r2SCAN+rVV10 run on bare GaN (10-10) substrate, surface Ga atom (bonded to 3 N, and to O of the adsorbate; 0.1 Å above the adsorbate-free surface's top heavy atom) beside reacted RuO4 (split into O3Ru (on Ga and N) and O (on Ga)), coverage 1.01 per nm² (remark: other products may be lower) finished: d_min(Ga–N) = 1.90 angstrom, distance from Ga to its farthest bonded N neighbor = 2.00 angstrom, surface–adsorbate Ga–O bond length = 2.02 angstrom